First-principles data

| compound | symmetry | system | functional | result |
|---|---|---|---|---|
| Sr2AsBr | R-3m | neutral Br vacancy, Br-rich | r²SCAN | E$_{form}$ 4.3 eV |
| RbNa2P | Pmmn | - | DD-r2SCANH with spin-orbit coupling | DD-r2SCANH minimum direct gap minus fundamental gap 0.03 eV |